DFT results

| formula | system | theory | remark | result |
|---|---|---|---|---|
| wurtzite ZnO | N in an interstitial position, charge 0, Cs symmetry, local vibrational mode: the 2nd highest of 3, an asymmetric Zn-N-Zn stretch | r²SCAN | its lab check passed, but had no case like this | harmonic wavenumber 684 cm-1; harmonic wavenumber (¹⁵N in place of ¹⁴N at the defect's N) 664 cm-1 |
| α-cristobalite SiO2(101) with 4.9 single silanols per nm² | band of the torsion of OH bonded to Mo (one mode per cell) at the reacting site after the step O-MoCl4* + H2O + H2O → O-MoCl3(OH)* + HCl + H2O (earlier: MoCl5 binds at O-H and loses Cl as HCl), 1.6 nm² cell | r2SCAN+rVV10 | such values missed their lab check in r2SCAN+rVV10; the product may have lower forms | harmonic wavenumber 541 cm-1; harmonic wavenumber with D in place of H 400 cm-1 |
| NH2/H-terminated AlN(10-10) (one NH2 on each surface Al, one H on each surface N) | band of the twist of CH2 bonded to C and N (3 modes per cell) at the reacting site after the step N-H* + Hf(NEtMe)4 → N-Hf(NEtMe)3* + HNEtMe, cell covering 0.9 square nanometres | r2SCAN+rVV10 | noisy force constants; the product may have lower forms | harmonic wavenumber (intensity-weighted mean) 1325 cm-1 |
| otherwise H-terminated Si0.25Ge0.75(001)-(2×1) | band of the Si-Ge stretch of GeH3 bonded to Si (mixed with the motion of the slab's own bonds; 2 modes per cell) at the reacting site after the step Ge2H6(g) → GeH3* + GeH3* (at the two atoms of one dimer (bare Si and bare Si)), cell covering 2.5 square nanometres | GGA-PBEsol | the product may have lower forms | harmonic wavenumber (intensity-weighted mean) 402 cm-1 |